DFT results

Task: estimate the PBEsol+DMFT result for Ba₂Fe₂OSe₂F₂ in I4/mmm, tetragonal.
Answer: largest paramagnetic-state d-shell local moment at long times 3.820 μ_B and highest instantaneous on-site magnetic moment of the d electrons 3.845 μ_B

Task: estimate the PBEsol+DMFT result for GeV₂S₄Se₂ in P3̄m1, trigonal.
Answer: largest paramagnetic-state d-shell local moment at long times 0.715 μ_B, highest instantaneous on-site magnetic moment of the d electrons 1.925 μ_B and effective mass enhancement 1.678

Task: estimate the PBEsol+DMFT result for MnP-type NiSi in Pnma.
Answer: largest paramagnetic-state d-shell local moment at long times 0.000 μ_B, highest instantaneous on-site magnetic moment of the d electrons 0.973 μ_B and effective mass enhancement 1.106

Q: What does PBEsol+DMFT give for LiNbRhGa in F4̄3m, cubic?
A: The largest paramagnetic-state d-shell local moment at long times is 0.039 μ_B and the highest instantaneous on-site magnetic moment of the d electrons is 1.742 μ_B.

Q: What does PBEsol+DMFT give for Mo2IrSi3 in P4/mmm?
A: The largest paramagnetic-state d-shell local moment at long times is 0.135 μ_B, the highest instantaneous on-site magnetic moment of the d electrons is 1.726 μ_B and the effective mass enhancement is 1.101.

Task: estimate the PBEsol+DMFT result for ZrRuZnIn in F-43m (on the lattice of ZrCoZnIn).
Answer: largest paramagnetic-state d-shell local moment at long times 0.169 μ_B, highest instantaneous on-site magnetic moment of the d electrons 1.460 μ_B and effective mass enhancement 1.097

Task: estimate the PBEsol+DMFT result for Y₂Ru₂Ga in Immm, orthorhombic.
Answer: largest paramagnetic-state d-shell local moment at long times 0.153 μ_B, highest instantaneous on-site magnetic moment of the d electrons 1.497 μ_B and effective mass enhancement 1.153

Q: What does PBEsol+DMFT give for KCoO2 in P4/nmm (+2% biaxial strain in the (001) plane, other dimensions held) (remark: not the ground state)?
A: The largest paramagnetic-state d-shell local moment at long times is 3.675 μ_B and the highest instantaneous on-site magnetic moment of the d electrons is 3.711 μ_B.

Task: estimate the PBEsol+DMFT result for PdRh₂Al₃ in P3̄m1, trigonal.
Answer: largest paramagnetic-state d-shell local moment at long times 0.072 μ_B, highest instantaneous on-site magnetic moment of the d electrons 1.111 μ_B and effective mass enhancement 1.078

Q: What does PBEsol+DMFT give for B11 TiAg?
A: The largest paramagnetic-state d-shell local moment at long times is 0.074 μ_B, the highest instantaneous on-site magnetic moment of the d electrons is 1.674 μ_B and the effective mass enhancement is 1.132.

Task: estimate the PBEsol+DMFT result for VWO₅ in Amm2, orthorhombic.
Answer: largest paramagnetic-state d-shell local moment at long times 0.656 μ_B, highest instantaneous on-site magnetic moment of the d electrons 1.559 μ_B and effective mass enhancement 2.192

Task: estimate the PBEsol+DMFT result for V₂CrS₆ in P3̄1m, trigonal.
Answer: largest paramagnetic-state d-shell local moment at long times 2.444 μ_B and highest instantaneous on-site magnetic moment of the d electrons 2.882 μ_B

Q: What does PBEsol+DMFT give for V2MoP3 in R32?
A: The largest paramagnetic-state d-shell local moment at long times is 0.172 μ_B, the highest instantaneous on-site magnetic moment of the d electrons is 1.832 μ_B and the effective mass enhancement is 1.208.

Task: estimate the PBEsol+DMFT result for MnFe₂Sn in Fm3̄m, cubic (remark: not the ground state).
Answer: largest paramagnetic-state d-shell local moment at long times 2.998 μ_B and highest instantaneous on-site magnetic moment of the d electrons 3.271 μ_B

Q: What does PBEsol+DMFT give for Lu₃Ni₂Au in P4/mmm, tetragonal?
A: The largest paramagnetic-state d-shell local moment at long times is 0.065 μ_B, the highest instantaneous on-site magnetic moment of the d electrons is 1.012 μ_B and the effective mass enhancement is 1.130.

Q: What does PBEsol+DMFT give for SrNiSi in P4/nmm, tetragonal?
A: The largest paramagnetic-state d-shell local moment at long times is 0.058 μ_B, the highest instantaneous on-site magnetic moment of the d electrons is 0.968 μ_B and the effective mass enhancement is 1.111.

Q: What does PBEsol+DMFT give for Ta₂Mo₃N₅ in P6̄m2, hexagonal?
A: The largest paramagnetic-state d-shell local moment at long times is 0.126 μ_B, the highest instantaneous on-site magnetic moment of the d electrons is 1.692 μ_B and the effective mass enhancement is 1.098.

Q: What does PBEsol+DMFT give for MgMnAl in Pmmm, orthorhombic?
A: The largest paramagnetic-state d-shell local moment at long times is 2.361 μ_B and the highest instantaneous on-site magnetic moment of the d electrons is 2.812 μ_B.

Task: estimate the PBEsol+DMFT result for NbIr₃ in Pm3̄m, cubic.
Answer: largest paramagnetic-state d-shell local moment at long times 0.038 μ_B, highest instantaneous on-site magnetic moment of the d electrons 1.691 μ_B and effective mass enhancement 1.011

Q: What does PBEsol+DMFT give for AgNi₅ in Pmmm, orthorhombic?
A: The largest paramagnetic-state d-shell local moment at long times is 0.387 μ_B, the highest instantaneous on-site magnetic moment of the d electrons is 1.045 μ_B and the effective mass enhancement is 2.486.

Task: estimate the PBEsol+DMFT result for Ba₂CaRuS₆ in I4/m, tetragonal.
Answer: largest paramagnetic-state d-shell local moment at long times 0.093 μ_B and highest instantaneous on-site magnetic moment of the d electrons 1.238 μ_B

Q: What does PBEsol+DMFT give for TiCo2Pt in P4/mmm (-2.25% biaxial strain in the (001) plane)?
A: The largest paramagnetic-state d-shell local moment at long times is 0.450 μ_B, the highest instantaneous on-site magnetic moment of the d electrons is 1.594 μ_B and the effective mass enhancement is 1.754.

Q: What does PBEsol+DMFT give for TiIrGeSi in P4mm, tetragonal?
A: The largest paramagnetic-state d-shell local moment at long times is 0.112 μ_B, the highest instantaneous on-site magnetic moment of the d electrons is 1.590 μ_B and the effective mass enhancement is 1.070.

Q: What does PBEsol+DMFT give for Li₂GeMoN₄ in I4̄, tetragonal?
A: The largest paramagnetic-state d-shell local moment at long times is 0.000 μ_B and the highest instantaneous on-site magnetic moment of the d electrons is 1.655 μ_B.

Task: estimate the PBEsol+DMFT result for PdPtF6 in R-3 (+0.5% uniaxial strain along [0001]).
Answer: largest paramagnetic-state d-shell local moment at long times 1.766 μ_B and highest instantaneous on-site magnetic moment of the d electrons 1.834 μ_B

Q: What does PBEsol+DMFT give for CsVSe₂ in C2/c, monoclinic?
A: The largest paramagnetic-state d-shell local moment at long times is 1.367 μ_B, the highest instantaneous on-site magnetic moment of the d electrons is 2.169 μ_B and the effective mass enhancement is 3.163.

Q: What does PBEsol+DMFT give for W₂TiS₅Te in Cm, monoclinic?
A: The largest paramagnetic-state d-shell local moment at long times is 0.040 μ_B and the highest instantaneous on-site magnetic moment of the d electrons is 1.511 μ_B.

Q: What does PBEsol+DMFT give for Ag₂LiRhH₆ in P3̄m1, trigonal?
A: The largest paramagnetic-state d-shell local moment at long times is 0.000 μ_B and the highest instantaneous on-site magnetic moment of the d electrons is 1.071 μ_B.

Q: What does PBEsol+DMFT give for NbFeIrNi in P2/m, monoclinic?
A: The largest paramagnetic-state d-shell local moment at long times is 1.194 μ_B, the highest instantaneous on-site magnetic moment of the d electrons is 2.079 μ_B and the effective mass enhancement is 2.297.

Task: estimate the PBEsol+DMFT result for TaZrMo₄ in F4̄3m, cubic.
Answer: largest paramagnetic-state d-shell local moment at long times 0.055 μ_B, highest instantaneous on-site magnetic moment of the d electrons 1.763 μ_B and effective mass enhancement 1.075

Q: What does PBEsol+DMFT give for defect chalcopyrite MnGa₂Se₄ (-1.2% (001) biaxial strain)?
A: The largest paramagnetic-state d-shell local moment at long times is 4.803 μ_B and the highest instantaneous on-site magnetic moment of the d electrons is 4.824 μ_B.

Q: What does PBEsol+DMFT give for La2Mn4AlGa3C2 in I4mm?
A: The largest paramagnetic-state d-shell local moment at long times is 1.690 μ_B, the highest instantaneous on-site magnetic moment of the d electrons is 2.539 μ_B and the effective mass enhancement is 3.646.